Simulation summary

molybdenum ferrite [C2/m, No. 12] by r2SCAN+U → ratio of bulk to shear moduli (K/G) 3.20, longitudinal sound velocity 6.78 km/s, speed of sound (transverse waves) 3.18 km/s, average sound speed v_avg 3.58 km/s, TD 473 K, κL,min 1.4 W m⁻¹ K⁻¹
CuAuSi [F-43m] by DFT-r2SCAN → DOS at EF 0.35 per eV per atom